PET-MAD-S 1.6 (machine-learned potential) predicts that ZrWC$_2$ (space group R-3m, no. 166) has an average volume per atom of 11.5 Å³/atom. optPBE-vdW predicts that Ta$_2$CN (space group P3m1, no. 156) ((0001) in-plane biaxial strain of -3%) has an average volume per atom of 13.3 Å³/atom. HSE06 predicts that AlLaSe$_2$ (space group Pm, no. 6) has an average volume per atom of 24.6 Å³/atom. r2SCAN+D3(BJ) gives Al$_2$P$_2$Se$_5$S (space group Cm, no. 8) an average volume per atom of 25.3 Å³/atom. MACE-MPA-0 (machine-learned potential) predicts that PtIr2Cu3 (space group P-6m2) (+0.75% biaxial strain in the (0001) plane) has an average volume per atom of 13.7 Å³/atom. r2SCAN predicts that ordered Sn$_{0.4}$Ge$_{0.6}$ (space group Imma, no. 74) has an average volume per atom of 27.6 Å³/atom. HSE06 predicts that SnRu$_6$Zr$_3$Ge$_2$ (space group Immm, no. 71) has an average volume per atom of 15.5 Å³/atom. rVV10 predicts that BSeCl (space group Amm2, no. 38) (uniaxial strain ε = -1% along [010]) has an average volume per atom of 23.8 Å³/atom. r2SCAN gives Ge$_8$SiC (space group Imm2, no. 44) ((001) in-plane biaxial strain of -1.2%) an average volume per atom of 19.8 Å³/atom. LDA predicts that Ag$_2$Ti (space group P4/nmm, no. 129) has an average volume per atom of 16.0 Å³/atom. HSE06 predicts that Be4Te3Se (space group Amm2) (+2% biaxial strain in the (010) plane) has an average volume per atom of 22.5 Å³/atom. HSE03 gives ZrPt2Ge3 (space group Pm) an average volume per atom of 19.1 Å³/atom.